Calculated properties

cubic Mg$_{3}$NF$_{3}$(100)/tetragonal Ba$_{2}$SnO$_{4}$(001) heterointerface
functional: r2SCAN+rVV10 with HSE06 band edges
VBM of Mg$_{3}$NF$_{3}$ relative to Ba$_{2}$SnO$_{4}$: 0.39 eV
CBM of Mg$_{3}$NF$_{3}$ relative to Ba$_{2}$SnO$_{4}$: 1.45 eV

Ti$_{3}$Rh$_{5}$/GaN(10$\bar{1}$0) interface
functional: r2SCAN with HSE06 band edges
remark: this method failed its lab check
electron injection barrier: 0.95 eV
hole injection barrier: 2.21 eV

P-3m1 CaCd2As2(0001) on C2/c PrNbO4(010)
functional: r2SCAN+rVV10
separation work: 0.56 J/m²
shortest interatomic distance across the interface: 2.35 Å
interface dipole (ID): 0.61 eV

α-MoB(001) grown on hexagonal NiAs(10$\bar{1}$0)
functional: r2SCAN+rVV10
separation work: 2.32 J/m²
shortest interatomic distance across the interface: 2.04 Å
junction contact potential: -0.44 eV

P-43m Cu3VS4(110) on Fd-3m Ca2Nb2O7(110)
functional: r2SCAN+rVV10 with HSE06 band edges
VBM of Cu$_{3}$VS$_{4}$ relative to Ca$_{2}$Nb$_{2}$O$_{7}$: 1.42 eV
CBM of Cu$_{3}$VS$_{4}$ relative to Ca$_{2}$Nb$_{2}$O$_{7}$: 0.50 eV

W$_{5}$Si$_{3}$/Si(111) interface, with segregated Ir
functional: r²SCAN
interfacial energy σ: 0.84 J/m²

tetragonal CdZnTe$_{2}$(112) [zincblende (110)]/chalcopyrite AgAlTe$_{2}$(110) heterointerface, lattice match 2
functional: HSE06
remark: not checked against measurements
VBM of CdZnTe$_{2}$ relative to AgAlTe$_{2}$: 0.02 eV
CBM of CdZnTe$_{2}$ relative to AgAlTe$_{2}$: -0.41 eV

amorphous Hf$_{0.6}$La$_{0.4}$O$_{1.54}$N$_{0.17}$–GaN interface
functional: r²SCAN
remark: a learned potential made the glass
insulator density: 7.912 g/cc
insulator ε$_{∞}$: 4.410